Calculated properties

formula  case  method  remark  harmonic wavenumber [cm-1]  anharmonic wavenumber (Morse estimate) [cm-1]  harmonic wavenumber with D in place of H [cm-1]
α-cristobalite SiO2(101) surface with 4.9 single silanol groups per nm²  band of the O-H stretch of OH bonded to Si (one mode per cell) at the reacting site before the step O-SiMe3* + HfCl4 → O-HfCl3* + SiMe3Cl (earlier: SiMe3(NMe2) binds at O-H and loses NMe2 as HNMe2), 1.6 nm² cell  r2SCAN+rVV10  such values missed their lab check in r2SCAN+rVV10  3783  3594  2755